Calculated properties

Calculations on a complex of a Hf-for-Al substitution and a B-for-Al substitution in w-AlN (charge 0, spin 1/2, about C1 symmetry, nucleus: Al with 4 N at 1.87 to 1.89 Å, 3.06 Å from the atom with the most spin) with PBEsol on HSE06 geometries (remark: the isotropic part lacks core polarization) yield a ²⁷Al Fermi contact coupling A_iso of 45.1 MHz and a ²⁷Al anisotropic hyperfine constant b (A∥ = a + 2b) of -0.33 MHz.
Calculations on a Na-for-Al substitution in α-Al2O3 [R-3c] (charge -1, spin 1/2, about C1 symmetry, nucleus: Al with 6 O at 1.84 to 2.01 Å, 1.87 Å from the atom with the most spin) with PBEsol on HSE06 geometries (remark: the isotropic part lacks core polarization) yield a ²⁷Al Fermi contact coupling A_iso of -13.5 MHz and a ²⁷Al anisotropic hyperfine constant b (A∥ = a + 2b) of 0.77 MHz.